Computed values

Within PW6B95-D3(BJ)//ωB97X-D3(BJ), MoO<sub>2</sub>Br<sub>2</sub> + SiH<sub>2</sub>I<sub>2</sub> → MoO<sub>2</sub>BrI + SiH<sub>2</sub>BrI (gas-phase ligand exchange) (remark: not checked against measurements) is found to have an activation enthalpy at 298 K (from separated reactants, singlet path) of 83.1 kJ/mol. Within PBE0-D3(BJ)//ωB97X-D3(BJ), the gas-phase dissociation AsH2(SiH3) → AsH2 + SiH3 (remark: not checked against measurements) is found to have a bond dissociation energy at 0 K of 2.73 eV. Within PBE0-D3(BJ)//ωB97X-D3(BJ), the gas-phase electron-impact dissociative ionization GeOI + e⁻ → O⁺ + GeI + 2e⁻ (remark: not checked against measurements) is found to have a thermochemical threshold energy at 0 K of 17.89 eV. Within optB88-vdW//r2SCAN+rVV10, Mo(CO)6 adsorbed on a full inhibitor layer of CF3COOH (bound by CF3COOH + OH* → C2O2F3* + H2O; 3.4 per nm²) on OH-terminated amorphous SiO<sub>2</sub> (4.1 OH nm⁻²) (1.45 nm² cell) (remark: not checked against measurements; one patch of a glass that a learned potential made; the slab has a lower form) is found to have a molecular adsorption energy (negative if bound) of -0.74 eV. An O atom (neighbours Ga at 1.79 Å (which has 4 O), Zn at 1.91 Å (4 O), In at 2.16 Å (4 O); 3.14 Å from the defect) at an O vacancy holding one H (charge -1; as H on metal; the missing O was bonded to 1 In and 2 Ga; nearest metals Ga at 1.8 Å, Ga at 1.8 Å, In at 2.1 Å, Ga at 3.6 Å and Ga at 3.6 Å) in amorphous In-Ga-Zn oxide (In:Ga:Zn = 2:3:1) was studied in LAK ΔSCF on r2SCAN geometries (remark: not checked against measurements; a learned potential made the glass; it may ionize in a larger cell; metals trap two of the electrons, and in HSE06 such forms are almost never as stable as charge +1; without the cell's charged background, about 0.2 eV higher per unit of positive charge), where its core-level O 1s binding-energy shift (relative to its element's mean in the defect-free film) equals -0.65 eV. One impact of a neutral 25 eV Ar atom on Si(100)-(2×1) with F-saturated dimers (1 F on each dimer Si) (incident along the normal, on a line that passes 1.31 Å from Si 2.5 Å below the top and 0.63 Å from Si 3.9 Å below the top, slab at 0 K, depths below the host's highest atom, negative above it) was studied in r2SCAN molecular dynamics (remark: one trajectory, not a mean), where its kinetic energy of the projectile (at 524.6 fs) equals 0.02 eV. Within r2SCAN+rVV10, the reaction O-H* + SiMe3(NMe2) → O-SiMe3* + HNMe2 (first ligand exchange) on β-Ga<sub>2</sub>O<sub>3</sub>(010), hydroxylated, terminal OH 5.8 nm⁻², bridging OH 5.8 nm⁻² (1.37 nm² cell) is found to have a length of the new Si-O bond in the product of 1.66 Å. Within ωB97M-V/SMD//B3LYP-D4, Si-O hydrolysis aided by H2NCH2CH2NH2 (aqueous, SiO<sub>2</sub> modeled as the cluster Si(OH)<sub>2</sub>F-OSiH<sub>3</sub>) (3 further explicit waters, etchant at 1 mol/L, associative path) (remark: this method missed its lab check) is found to have a gas-phase electronic part of the Gibbs energy barrier at 25 °C of 43.7 kJ/mol, a continuum solvation part of the Gibbs energy barrier at 25 °C of -0.9 kJ/mol, a zero-point part of the Gibbs energy barrier at 25 °C of -6.5 kJ/mol, a thermal enthalpy part of the Gibbs energy barrier at 25 °C of -4.1 kJ/mol and an entropic (-TΔS) part of the Gibbs energy barrier at 25 °C of 9.3 kJ/mol. N on O's site in amorphous InGaZnO4 (at an O site originally bonded to Ga at 1.86 Å, Zn at 1.97 Å, In at 2.21 Å) was studied in HSE06 (relaxed in HSE06) (remark: a learned potential made the glass; not checked against measurements, and a related check on crystals missed; the RPA puts such levels lower in energy; one site in one model), where its transition level below conduction band (+1/-1) equals 0.73 eV. Within ωB97M-V//ωB97X-D3(BJ), gaseous Sb(SH)3 (name: tris(sulfanyl)antimony) is found to have a Sb 5p share of the extra electron's orbital in the relaxed anion of 68 %, a S 3p share of the extra electron's orbital in the relaxed anion of 30 % and a root-mean-square radius of the extra electron's orbital in the relaxed anion of 2.2 Å. Within LAK on r2SCAN geometries, an In atom (neighbours O at 2.09, 2.12, 2.19, 2.19 and 2.20 Å; nearest metal Zn at 3.04 Å; 2.13 Å from the defect) at an O vacancy (charge +1; the missing O was bonded to 2 In and 2 Zn; nearest metals Zn at 1.9 Å, In at 2.0 Å, In at 2.1 Å, Zn at 2.3 Å and Zn at 3.1 Å) in indium zinc oxide (amorphous, 1 In per 1 Zn) (remark: not checked against measurements; a learned potential made the glass; it may ionize in a larger cell; the isotropic part lacks core polarization; this form is never the stable one in HSE06) is found to have an isotropic ¹¹⁵In hyperfine coupling of 330 MHz, a principal ¹¹⁵In hyperfine value (smallest in size) of 302 MHz, a principal ¹¹⁵In hyperfine value (middle in size) of 304 MHz and a principal ¹¹⁵In hyperfine value (largest in size) of 385 MHz. Within harmonic transition-state theory on rev-vdW-DF2, *Hf(NH<sub>3</sub>) → *Hf + *NH<sub>3</sub> on HfN(100), Hf/N-terminated (remark: this method missed its lab check on barriers; the program warned about an electronic state) is found to have a log10 of the forward rate constant in s⁻¹ (200 °C) of 6.3, a log10 of the forward rate constant in s⁻¹ (300 °C) of 7.3, a log10 of the forward rate constant in s⁻¹ (400 °C) of 8.0 and a log10 of the backward rate constant in s⁻¹ (300 °C, per site at unit coverages) of 8.0. Within r2SCAN, an O atom (bonded to 1 Ga and 3 Zn; 2.61 Å from the defect) at an O vacancy (charge 0; the missing O was bonded to 1 Ga and 3 Zn; nearest metals Zn at 1.3 Å, Zn at 1.6 Å, Zn at 1.8 Å, Ga at 2.3 Å and Zn at 3.3 Å) in amorphous Ga-Zn oxide (Ga:Zn = 1:5) (remark: not checked against measurements; a learned potential made the glass; with the core hole its sign may differ) is found to have an initial-state O 1s binding-energy shift (relative to its element's mean in the defect-free film) of 0.35 eV and an initial-state O 1s binding-energy shift (relative to the same atom without the defect) of 0.08 eV. A Zn atom (bonded to 5 O; to 6 O without the defect; 3.60 Å from the defect) at an O vacancy (charge +2; the missing O was bonded to 4 In; nearest metals In at 2.2 Å, In at 2.4 Å, In at 2.4 Å, In at 2.4 Å and Zn at 3.6 Å) in amorphous In-Ga-Zn oxide (In:Ga:Zn = 5:1:3) was studied in r2SCAN (remark: such values missed their lab check; a learned potential made the glass), where its quadrupole coupling C_Q of ⁶⁷Zn equals 7.5 MHz and its field-gradient asymmetry η equals 0.35. Within r2SCAN-D4//PBE0-D3(BJ), the gas-phase reaction PdCp(allyl) + H2 → Pd(allyl)H + CpH (remark: not checked against measurements) is found to have a reaction enthalpy at 298 K of 139.1 kJ/mol. the gas-phase dissociative electron attachment e⁻ + AlMe2(hfac) → AlMe2⁻ + hfac (hfac: hexafluoroacetylacetonato) was studied in B2GP-PLYP-D3(BJ)//ωB97X-D3(BJ) (remark: not checked against measurements), where its thermochemical threshold energy at 0 K equals 5.35 eV. S on Se's site in free-standing monolayer 1T-PtSe2 was studied in HSE06 (remark: a hybrid suits the metal reservoir poorly; a lower bound, as the guest's own compounds aren't counted; not checked against measurements), where its formation energy when neutral (Pt-rich, with S from α-S) equals -0.69 eV and its formation energy when neutral (Se-rich, with S from α-S) equals 0.09 eV. Vacancy-assisted Co migration in W (No. 229) (on W's site, paired with a vacancy of W) was studied in PBEsol on r2SCAN geometries (remark: the same calculation in r2SCAN missed its lab check on differences between solutes), where its activation energy of diffusion with equilibrium vacancies equals 4.85 eV and its activation energy of diffusion at a fixed vacancy concentration equals 1.43 eV. the reaction Si2H6* + Cl* → SiH3SiH2* + HCl* on Sc/Si-terminated ScSi(010) (axes c < a < b) was studied in harmonic transition-state theory on optB88-vdW//rev-vdW-DF2 (remark: the same calculation in rev-vdW-DF2 missed its lab check on barriers; the program warned about an electronic state; a reactant or product has no intact minimum), where its log10 of the forward rate constant in s⁻¹ (200 °C, per site at unit coverages) equals -16.3, its log10 of the forward rate constant in s⁻¹ (300 °C, per site at unit coverages) equals -11.1 and its log10 of the forward rate constant in s⁻¹ (400 °C, per site at unit coverages) equals -7.5. the gas-phase reaction SnH3(NiPr2) → SnH4 + iPrN=CMe2 was studied in CCSD(T)//PBE0-D3(BJ) (remark: not checked against measurements), where its reaction enthalpy at 298 K equals 53.3 kJ/mol. the reaction Al(CH3CH(CH2)CH3)2Cl* → Al(CH3CH(CH2)CH3)2* + Cl* on Al/Ni-terminated NiAl(110) was studied in harmonic transition-state theory on r2SCAN+rVV10//rev-vdW-DF2 (remark: the same calculation in rev-vdW-DF2 missed its lab check on barriers; the saddle has no imaginary mode on a rigid slab), where its log10 of the forward rate constant in s⁻¹ (200 °C) equals 10.8, its log10 of the forward rate constant in s⁻¹ (300 °C) equals 11.1, its log10 of the forward rate constant in s⁻¹ (400 °C) equals 11.4, its log10 of the backward rate constant in s⁻¹ (300 °C, per site at unit coverages) equals 11.0 and its log10 of the reaction probability per collision from the gas (300 °C) equals 0.0. Within r2SCAN ΔSCF on r2SCAN+rVV10 geometries, a Cl atom (bonded to As; one of 3 alike) of gaseous arsenic trichloride (AsCl3) (isolated molecule) (remark: its lab check passed, but lacked some of these elements) is found to have a core-level Cl 2p3/2 binding energy (from the vacuum level, calibrated to one measured line) of 206.03 eV, a core-level Cl 2p3/2 binding-energy shift (relative to Cl bonded to H in gaseous HCl) of -1.36 eV, an initial-state part of the Cl 2p3/2 shift (relative to Cl bonded to H in gaseous HCl) of 0.24 eV and a final-state (screening) part of the Cl 2p3/2 shift (relative to Cl bonded to H in gaseous HCl) of -1.60 eV. Ce(SO<sub>4</sub>)(H<sub>2</sub>O)<sub>7</sub>⁺ (aq) (dodecahedral, doublet, ligand bound by 1 sulfuryl O; ligand, in any protonation state: sulfate) was studied in B3LYP-D4/C-PCM with no outer waters, where its O-H bond length of the most positive H equals 0.970 Å, its zero-point energy equals 482.9 kJ/mol and its coordination number of Ce equals 8. Within PBE0-D3(BJ)/SMD//B3LYP-D4 with no outer waters, the aqueous equilibrium [MoF2(H2O)4]⁺ + F⁻ ⇌ [MoF3(H2O)3] + H2O (remark: the same calculation in ωB97M-V/SMD missed its lab check; the method's mean absolute error on like measurements is 8.8 log units) is found to have a log10 of the binding constant at 25 °C of 15.5.